First-principles data

one palladium atom incorporated on the ruthenium sublattice of RuAl at 1.3 Å below the aluminum-terminated (100) face was studied in r2SCAN+rVV10 on rescaled rev-vdW-DF2 geometries (remark: the same calculation in rev-vdW-DF2 missed its lab check on pure metals), where its substitution energy of Pd for Ru relative to bulk Pd and bulk Ru equals -0.51 eV and its segregation energy relative to the equivalent site 4.3 Å below the surface (negative if this site is favored) equals 0.50 eV.